First-principles data

formula; space group; case; theory; remark; largest spin moment on one atom [μB]
monoclinic CaSe2O5 (calcium diselenite); C2/c; neutral Cu_i, 32-atom cell; r²SCAN; doubtful: differences from other cells or methods may come from unequal k-meshes, smearings or other settings; 0.180
monoclinic Rb19BaCu4Sb8; Cm; -; AM05; doubtful: the moment doesn't fit the electron count, so bands are partly filled on this k-mesh; 0.023